First-principles data

At the r2SCAN on r2SCAN+rVV10 geometries level, a surface Mo atom (bonded to 10 Mo, and to Cl of the adsorbate; level with the adsorbate-free surface's top heavy atom; one of 7 alike) beside reacted SiCl4 (split into ClSi (on Mo) and 3 × Cl (on Mo)) on clean (110) surface of molybdenum (coverage 0.89 per nm²) (remark: other products may be lower) shows a Bader charge of Mo (ground state) of 0.13 e, a Bader charge of Mo (with the core hole, counting its charge) of -0.29 e and a range of the initial-state Mo 3d5/2 shifts over the like atoms (highest less lowest) of 0.11 eV.